Formula	Symmetry	Case	Theory	Result
titanium vanadium tantalum carbide (TiVTa₂C₄)	P2/m, #10	-	DFT-r2SCAN	DOS near E_F (about ±0.2 eV) 0.400 states/eV per atom
VCr intermetallic	Pm-3m, #221	constrained to the VMo lattice	DFT-r2SCAN	DOS near E_F (about ±0.2 eV) 1.292 states/eV per atom; average Fermi velocity 3.643 10⁵ m/s; largest local magnetic moment (spin contribution) 0.000 μB
hafnium silicide (Hf₂Si)	I4/mcm, #140	under uniaxial strain of +2% in the [110] direction, other dimensions fixed	DFT-HSE06	DOS near E_F (about ±0.2 eV) 0.338 states/eV per atom; strain energy E_s 6.275 meV/atom; uniaxial stress (tension positive) 5.252 GPa
phi-AgIn2	I4/mcm	-	HISS	DOS near E_F (about ±0.2 eV) 0.306 states/eV per atom
titanium palladium silicide (TiPdSi)	P6₃mc, #186	-	LAK	DOS near E_F (about ±0.2 eV) 0.358 states/eV per atom
Hf₂V₃Pt intermetallic	R-3m, #166	+0.75% uniaxial strain parallel to [0001]	OFR2	DOS near E_F (about ±0.2 eV) 0.794 states/eV per atom; strain energy E_s 0.567 meV/atom; uniaxial stress (tension positive) 1.778 GPa
Mn2CoZn	P4mm	+0.75% biaxial strain in the (100) plane	DFT-r2SCAN	DOS near E_F (about ±0.2 eV) 0.730 states/eV per atom; average Fermi velocity 2.728 10⁵ m/s; spin polarisation near the Fermi level -48.56 %; largest local magnetic moment (spin contribution) 3.981 μB; strain energy E_s 0.625 meV/atom; mean in-plane stress σ_∥ (positive = tensile) 0.926 GPa
HfRu2B2	I4/mmm	at 8 GPa	DFT (LDA)	DOS near E_F (about ±0.2 eV) 0.572 states/eV per atom